## rocksalt tin telluride in Fm-3m, no. 225, S_Te defect, 12.5% S doping
r2SCANh results
remark: doubtful: the cells may differ in a second way, such as a distortion that only some of them made, so their differences needn't come from the stated change
theoretical gap between filled and empty levels: 0.352 eV

## In8As7Sb in R3, no. 146, V_In^{0} defect (site 4 of 4), 32-atom host supercell
DFT-r2SCAN results
theoretical gap between filled and empty levels: 0.000 eV

## thortveitite-type Sc2Ge2O7 in C2/m, Re substituting for Ge, 1 in 6
ωB97X results
theoretical gap between filled and empty levels: 7.343 eV
net spin moment of the cell: 1 μB
largest spin moment on one atom: 0.873 μB

## Ga8PAs4Sb3 in Cm, no. 8, V_Sb^{0} defect (site 3 of 3), 32-atom host supercell
DFT (LDA) results
theoretical gap between filled and empty levels: 0.000 eV

## Sr2ZnSb2 in Ibam, no. 72, Sn_Sb defect, 1-in-12 replacement
optB88-vdW results
theoretical gap between filled and empty levels: 0.000 eV

## ZrPdSi in Pnma, no. 62, Li_Si defect, 1-in-8 replacement
DFT-HSE06 results
theoretical gap between filled and empty levels: 0.000 eV

## Cr2CoGaO6 in R3, no. 146, Ge_Co defect, 1-in-4 replacement
DFT-r2SCAN results
theoretical gap between filled and empty levels: 0.000 eV

## silver thiophosphate (Ag3PS4) in Pmn21, no. 31, Mo_P defect, 1-in-4 replacement
M08-SO results
theoretical gap between filled and empty levels: 3.729 eV
net spin moment of the cell: 1 μB
largest spin moment on one atom: 0.893 μB

## niobium diarsenide (NbAs2) in C2/m, no. 12, Zr_Nb defect, 1-in-16 replacement
DFT-HSE06 results
theoretical gap between filled and empty levels: 0.000 eV

## TaV3O10 in P-4m2, no. 115, N_O defect (next to 1 V), 10% N doping
HSE06+D3(BJ) results
theoretical gap between filled and empty levels: 1.173 eV
net spin moment of the cell: 1 μB
largest spin moment on one atom: 0.626 μB

## Al4NP3 in R3m, Si substituting for P (site 3 of 3), 1 in 12
DFT-HSE06 results
theoretical gap between filled and empty levels: 0.000 eV

## InGaAs2 in P-4m2, no. 115, V_Ga^{0} defect, 32-atom host supercell
MS0 results
theoretical gap between filled and empty levels: 0.000 eV

## tristrontium dibismuthide (Sr3Bi2) in R-3, no. 148, Te_Bi defect, 16.7% Te doping
DFT-HSE06 results
remark: doubtful: the moment doesn't fit the electron count, so bands are partly filled on this k-mesh
theoretical gap between filled and empty levels: 0.000 eV
net spin moment of the cell: 0.750 μB
largest spin moment on one atom: 0.034 μB

## YAlN2 in Pna21, no. 33, Pb_Y defect, 1-in-8 replacement
DD-r2SCANH results
theoretical gap between filled and empty levels: 1.450 eV
net spin moment of the cell: 1 μB
largest spin moment on one atom: 0.273 μB

## K2YSbSe4 in P2/m, no. 10, N_Se defect (next to 1 Sb and 2 Y), 1-in-16 replacement
DFT-r2SCAN results
theoretical gap between filled and empty levels: 0.000 eV

## SnPbS2 in Pmmm, no. 47
DFT-HSE06 results
theoretical gap between filled and empty levels: 0.144 eV

## SnSi7Ge8 in P-42m, neutral Si vacancy (site 3 of 4), 32-atom cell
GFN1-xTB (tight binding) results
theoretical gap between filled and empty levels: 0.000 eV

## Ge6S3Se2Te in Cm, no. 8, Al_Ge defect (next to 4 S, 1 Se and 1 Te), 16.7% Al doping
DFT-HSE06 results
theoretical gap between filled and empty levels: 0.000 eV

## D019 trititanium aluminide, As_Ti defect, 1-in-18 replacement
DFT (LDA) results
theoretical gap between filled and empty levels: 0.000 eV

## Mn2Cr3FeO8 in R-3m, neutral Cr vacancy, 28-atom cell
DFT-r2SCAN results
theoretical gap between filled and empty levels: 0.000 eV

## Ga2PbBr6 in R3, no. 146, V_Br^{0} defect (site 2 of 2), 36-atom host supercell
HSE06+D3(BJ) results
theoretical gap between filled and empty levels: 1.293 eV
net spin moment of the cell: 1 μB
largest spin moment on one atom: 0.208 μB

## gadolinium pyrogermanate (Gd2Ge2O7) in C2/m, no. 12, N_O defect (site 3 of 3), 1-in-21 replacement
DD-RSH-CAM results
theoretical gap between filled and empty levels: 5.008 eV
net spin moment of the cell: 43 μB
largest spin moment on one atom: 6.981 μB

## KCl3 in P-1, Te substituting for Cl (4-fold site), 1 in 24
DFT-HSE06 results
theoretical gap between filled and empty levels: 1.556 eV
net spin moment of the cell: 1 μB
largest spin moment on one atom: 0.593 μB

## CdHgSeTe in P3m1
HISS results
theoretical gap between filled and empty levels: 0.177 eV